Compound & Space group & Method & Formation energy relative to the convex hull [meV atom⁻¹] & Crystal density [g/cc] \\
\hline
Cs2TlPu3O12 & C2/m & r2SCAN+U & 44 & 7.12 \\